Calculated properties

When PdC₁₀N₂H₈I₂Cl₂ (space group P1̄) is calculated with r²SCAN+rVV10, the energy separation between the two highest valence bands is 0.34 eV.